Simulation summary

formula & symmetry & theory & mean electron mass [m_e] \\
\hline
B$_3$N$_2$P & I$\bar{4}$m2 & LDA & 0.41 \\
CsRbScInO$_4$ & P2/m & PBEsol & 0.35 \\
K$_4$AgCl$_5$ & R$\bar{3}$m & r2SCAN+D3(BJ)-ATM & 0.65 \\
Pb$_2$AlTaO$_6$ & R$\bar{3}$ & PBEsol & 0.26 \\